[DFT-PBEsol] ilmenite-type ZnGeO3 (R-3): calculated band gap = 2.37 eV
[r²SCAN+D3(BJ)] orthorhombic ZnSiN2 (Pna21, no. 33), (001) in-plane biaxial strain of +0.5% (remark: without LO-TO splitting): top optical phonon = 951 cm⁻¹
[MACE-MPA-0 (machine-learned potential)] rhombohedral SrAuNiZn (R3m, no. 160): lowest optical phonon at the zone centre (negative if imaginary) = 36.46 cm⁻¹
[r²SCAN+rVV10] tetragonal TaVPd2 (P4mm, no. 99): density of states within about 0.4 eV of the Fermi level = 0.798 states/eV per atom, energy of mixing from TaPd and VPd in the P4/nmm structure = 11.25 meV/atom
[SevenNet-l3i5 (machine-learned potential)] triclinic Mg6SO3Se2 (P1, no. 1): volume = 17.8 Å³ per atom
[DFT (r2SCAN)] tetragonal LaTiCu2Ga (I-4m2, no. 119), at the lattice parameters of LaTiIr2Ga: density of states within about 0.2 eV of the Fermi level = 0.858 states/eV per atom, Drude plasma energy (mean over directions) = 2.426 eV, Drude plasma energy (in the basal plane) = 2.497 eV, Drude plasma energy (along c) = 2.277 eV, resistivity times mean free path, ρλ (mean over directions) = 21.24 10⁻¹⁶ Ω m², resistivity times mean free path, ρλ (in the basal plane) = 19.93 10⁻¹⁶ Ω m²
[HISS+SOC] orthorhombic YCuIn3 (Fmm2, no. 42): density of states within about 0.4 eV of the Fermi level = 0.196 states/eV per atom
[optB88-vdW] orthorhombic ordered In0.2Ga0.8As (Imm2, no. 44) (remark: doubtful: it includes the strain energy of another functional's geometry): energy of formation = -0.29 eV per atom
[SevenNet-0+D3(BJ) (machine-learned potential)] tetragonal KRb3Sr4Bi4 (I4mm, no. 107), under biaxial strain of +3.6% in the (001) plane, other dimensions fixed (remark: doubtful: it relaxed to a cell whose proportions differ from the given one's by over 8%): energy relative to the unstrained cell = 12.27 meV/atom, mean in-plane stress, positive in tension = 1.090 GPa
[DFT-PBEsol] tetragonal BaAuInGe2 (I-4m2, no. 119) (remark: without LO-TO splitting): top optical phonon = 207 cm⁻¹
[r²SCAN+rVV10] orthorhombic Sc2NiZn (Amm2, no. 38), at the lattice parameters of Y2NiZn: density of states within about 0.2 eV of the Fermi level = 0.991 states/eV per atom, mean Fermi velocity = 2.685 10⁵ m/s
[PET-OMAD-S (machine-learned potential)] rhombohedral B2Al3P3Sb2 (R3m, no. 160): elastic constant C44 = 37.83 GPa, Poisson's ratio (Hill average) = 0.294, Vickers hardness (empirical estimate) = 5.867 GPa, longitudinal speed of sound in a polycrystal = 5.958 km/s, transverse speed of sound in a polycrystal = 3.216 km/s, elastic Debye temperature = 397.7 K